First-principles data

Task: estimate the RPBE result for a vacancy–Al defect pair (V<sub>Ta</sub>–Al<sub>Ta</sub>) in tantalum (Ta) (Im-3m) (in the lowest form on its migration path) (remark: a rival form or path lies close; the same calculation in PBEsol missed its lab check).
Answer: relaxation volume -10.9 Å³

Task: estimate the DFT-r2SCAN result for an O–B defect pair (O<sub>i</sub>–B<sub>Si</sub>) in diamond cubic silicon (in its lowest form at each charge).
Answer: relaxation volume (charge -1, Fermi level at the valence band top) -6.2 Å³, relaxation volume (charge -1, Fermi level at the conduction band bottom) -3.4 Å³, slope of the formation energy with tensile biaxial strain in the (001) plane (charge -1, Fermi level at the valence band top, minimum over orientations) 38 meV/%, slope of the formation energy with tensile biaxial strain in the (001) plane (charge -1, Fermi level at the valence band top, maximum over orientations) 52 meV/%, slope of the formation energy with tensile strain under uniaxial stress along [110] (charge -1, Fermi level at the valence band top, minimum over orientations) -36 meV/% and slope of the formation energy with tensile strain under uniaxial stress along [110] (charge -1, Fermi level at the valence band top, maximum over orientations) 79 meV/%

Q: What does DD-r2SCAN give for a vacancy–P defect pair (V<sub>N</sub>–P<sub>N</sub>) in wurtzite gallium nitride (P6<sub>3</sub>mc) (in its lowest form at each charge) (remark: not checked against measurements)?
A: The relaxation volume (charge -1, Fermi level at the valence band top) is 12.4 Å³, the relaxation volume (charge -1, Fermi level at the conduction band bottom) is 6.4 Å³, the slope of the formation energy with tensile biaxial strain in the (001) plane (charge -1, Fermi level at the valence band top) is -159 meV/%, the slope of the formation energy with tensile strain under uniaxial stress along [100] (charge -1, Fermi level at the valence band top, minimum over orientations) is -106 meV/% and the slope of the formation energy with tensile strain under uniaxial stress along [100] (charge -1, Fermi level at the valence band top, maximum over orientations) is 50 meV/%.

Q: What does DFT-HSE06 give for C on O's site next to a vacancy of O in HfZrO4 (Pc) (an ordered alloy, in its lowest form at each charge) (remark: not checked against measurements)?
A: The relaxation volume (charge 0) is 3.7 Å³, the slope of the formation energy with tensile biaxial strain in the (001) plane (charge 0) is 16 meV/% and the slope of the formation energy with tensile strain under uniaxial stress along [100] (charge 0) is 93 meV/%.

Q: What does DFT-PBEsol give for a vacancy–Ga defect pair (V<sub>Ti</sub>–Ga<sub>Ti</sub>) in hcp titanium (in the lowest form on its migration path) (remark: a rival form or path lies close; this method missed its lab check)?
A: The relaxation volume is -10.0 Å³.

Task: estimate the DD-r2SCAN result for Au on In's site in bixbyite In2O3 (Ia-3) (in its lowest form at each charge) (remark: not checked against measurements).
Answer: relaxation volume (charge +2, Fermi level at the valence band top) -2.3 Å³, relaxation volume (charge +2, Fermi level at the conduction band bottom) 9.1 Å³, slope of the formation energy with tensile biaxial strain in the (001) plane (charge +2, Fermi level at the valence band top) 27 meV/%, slope of the formation energy with tensile strain under uniaxial stress along [110] (charge +2, Fermi level at the valence band top, minimum over orientations) -4 meV/% and slope of the formation energy with tensile strain under uniaxial stress along [110] (charge +2, Fermi level at the valence band top, maximum over orientations) 23 meV/%

Task: estimate the DFT-r2SCAN result for an Y-on-Hf substitution (Y<sub>Hf</sub>) in monoclinic hafnium oxide (P2<sub>1</sub>/c) (in its lowest form at each charge) (remark: not checked against measurements).
Answer: relaxation volume (charge -1, Fermi level at the valence band top) 7.8 Å³, relaxation volume (charge -1, Fermi level at the conduction band bottom) 6.9 Å³, slope of the formation energy with tensile biaxial strain in the (001) plane (charge -1, Fermi level at the valence band top) -156 meV/% and slope of the formation energy with tensile strain under uniaxial stress along [100] (charge -1, Fermi level at the valence band top) -80 meV/%

Task: estimate the DFT-r2SCAN result for H trapped at a vacancy of W in WN (Pm-3m) (H next to 3 W, host N displaced off the lattice sites) (remark: rough, from a coarse k-mesh).
Answer: relaxation volume 1.4 Å³

Task: estimate the HSEsol result for a Co-on-Si substitution (Co<sub>Si</sub>) in 4H-silicon carbide (in its lowest form at each charge) (remark: the spin is unsure; not checked against measurements).
Answer: relaxation volume (charge -1, Fermi level at the valence band top) 3.4 Å³, relaxation volume (charge -1, Fermi level at the conduction band bottom) 3.1 Å³, slope of the formation energy with tensile biaxial strain in the (001) plane (charge -1, Fermi level at the valence band top) -56 meV/%, slope of the formation energy with tensile strain under uniaxial stress along [100] (charge -1, Fermi level at the valence band top, minimum over orientations) -28 meV/% and slope of the formation energy with tensile strain under uniaxial stress along [100] (charge -1, Fermi level at the valence band top, maximum over orientations) -10 meV/%

Task: estimate the DD-r2SCAN result for a vacancy–N defect pair (V<sub>O</sub>–N<sub>O</sub>) in C-type yttrium oxide (in its lowest form at each charge) (remark: not checked against measurements).
Answer: relaxation volume (charge -1, Fermi level at the valence band top) 5.3 Å³, relaxation volume (charge -1, Fermi level at the conduction band bottom) 0.7 Å³, slope of the formation energy with tensile biaxial strain in the (001) plane (charge -1, Fermi level at the valence band top, minimum over orientations) -67 meV/%, slope of the formation energy with tensile biaxial strain in the (001) plane (charge -1, Fermi level at the valence band top, maximum over orientations) -42 meV/%, slope of the formation energy with tensile strain under uniaxial stress along [110] (charge -1, Fermi level at the valence band top, minimum over orientations) -37 meV/% and slope of the formation energy with tensile strain under uniaxial stress along [110] (charge -1, Fermi level at the valence band top, maximum over orientations) -3 meV/%

Task: estimate the DFT-r2SCAN result for a vacancy–Ge defect pair (V<sub>Al</sub>–Ge<sub>Al</sub>) in wurtzite aluminum nitride (P6<sub>3</sub>mc) (in its lowest form at each charge) (remark: not checked against measurements).
Answer: relaxation volume (charge -2, Fermi level at the valence band top) 5.5 Å³, relaxation volume (charge -2, Fermi level at the conduction band bottom) -8.0 Å³, slope of the formation energy with tensile biaxial strain in the (001) plane (charge -2, Fermi level at the valence band top) -371 meV/%, slope of the formation energy with tensile strain under uniaxial stress along [100] (charge -2, Fermi level at the valence band top, minimum over orientations) -134 meV/% and slope of the formation energy with tensile strain under uniaxial stress along [100] (charge -2, Fermi level at the valence band top, maximum over orientations) -131 meV/%

Q: What does DFT-HSE06 give for Hg on Ga's site in InGaZnO4 (P2/m) (with its cations ordered, in its lowest form at each charge) (remark: not checked against measurements)?
A: The relaxation volume (charge 0) is 11.4 Å³.

Task: estimate the DFT-HSE06 result for Ta at an interstitial site (Ta<sub>i</sub>) in diamond-cubic germanium (in the lowest form on its migration path) (remark: the same calculation in r2SCAN missed its lab check).
Answer: relaxation volume (charge +1, Fermi level at the valence band top) 14.2 Å³ and relaxation volume (charge +1, Fermi level at the conduction band bottom) 22.3 Å³

Q: What does DFT-r2SCAN give for substitutional B (B_Mo) in the off-centre configuration in molybdenum disilicide (MoSi<sub>2</sub>) (I4/mmm)?
A: The relaxation volume (225-site supercell) is 3.3 Å³, the distance from the defect atom to the nearest Si atom is 1.95 Å, the displacement of the B defect atom from the center of its site is 1.38 Å and the Bader charge of the B defect atom is -1.84 e.

Task: estimate the DFT-HSE06 result for Mn at an interstitial site (Mn<sub>i</sub>) in rutile tin dioxide (P4<sub>2</sub>/mnm) (in the lowest form on its migration path) (remark: not checked against measurements).
Answer: relaxation volume (charge +3, Fermi level at the valence band top) 10.7 Å³ and relaxation volume (charge +3, Fermi level at the conduction band bottom) 37.2 Å³

Q: What does RPBE give for diffusion of interstitial N in nickel (Ni) (Fm-3m) (ferromagnetic, at the highest saddle for diffusion in three dimensions, N next to 4 Ni) (remark: rough, from a coarse k-mesh)?
A: The relaxation volume is 9.6 Å³.